{"compound": "K2Gd2Y2O3NI5", "space_group": "C2/m", "method": "HSEsol", "remark": "the magnetic order is undecided", "maximum magnetic moment on an individual atom [μ_B]": 6.84, "J_s [T]": 0.00}
{"compound": "MnIn4ON4", "space_group": "Cmc21", "method": "r2SCAN+rVV10", "maximum magnetic moment on an individual atom [μ_B]": 3.93, "J_s [T]": 0.00, "energy gain of the FM state over the most stable alternative spin configuration [meV per magnetic atom]": -67}
{"compound": "Y9In3N2", "space_group": "P-3m1", "method": "r2SCAN+rVV10", "remark": "the magnetic order is undecided", "maximum magnetic moment on an individual atom [μ_B]": 0.08, "J_s [T]": 0.06, "Fermi-level spin polarization magnitude [%]": 29}
{"compound": "ilmenite-type NiMnO3", "method": "HSE", "maximum magnetic moment on an individual atom [μ_B]": 2.56, "J_s [T]": 0.25, "energy gain of the FM state over the most stable alternative spin configuration [meV per magnetic atom]": -70, "expt.": "ordered moment = 2.2 μB (for Mn, neutron diffraction), saturation magnetisation = 0.126 T (ilmenite, 298 K)"}
{"compound": "DyUO4", "space_group": "I41/amd", "method": "r²SCAN", "remark": "4f moments left out", "maximum magnetic moment on an individual atom [μ_B]": 0.95, "J_s [T]": 0.15, "energy gain of the FM state over the most stable alternative spin configuration [meV per magnetic atom]": 4}
{"compound": "CsInB2N2", "space_group": "P-6m2", "method": "r2SCAN+rVV10", "remark": "the magnetic order is undecided", "maximum magnetic moment on an individual atom [μ_B]": 0.09, "J_s [T]": 0.00, "Fermi-level spin polarization magnitude [%]": 13}
{"compound": "Mn12CP23", "space_group": "P1", "method": "r²SCAN", "remark": "the magnetic order is undecided", "maximum magnetic moment on an individual atom [μ_B]": 2.73, "J_s [T]": 0.00, "Fermi-level spin polarization magnitude [%]": 0.00, "energy gain of the FM state over the most stable alternative spin configuration [meV per magnetic atom]": -79}
{"compound": "Ni26RuPt50Zn", "space_group": "P3", "method": "r²SCAN", "remark": "the magnetic order is undecided", "maximum magnetic moment on an individual atom [μ_B]": 1.17, "J_s [T]": 0.01, "Fermi-level spin polarization magnitude [%]": 2, "energy gain of the FM state over the most stable alternative spin configuration [meV per magnetic atom]": -43}